RuBaAs (space group P4/nmm, no. 129) by HISS -> density of states within about 0.4 eV of the Fermi energy 0.452 states/eV per atom
Pt2AuGa2 (space group P4/mbm), (100) surface, 3.7 Å film by PBEsol -> density of states within about 0.2 eV of the Fermi energy 0.418 states/eV per atom
Mo$_3$Cs$_2$As$_3$ (space group P-6m2, no. 187), As-site P (site 2 of 2), 1 out of 12 by SevenNet-0 (machine-learned potential) -> energy of substitution -0.27 eV
ScTbGe, thin film exposing the (001) face, around 8 angstroms thick, outermost terbium swapped out for lutetium by PBEsol (remark: doubtful) -> density of states within about 0.2 eV of the Fermi energy 1.381 states/eV per atom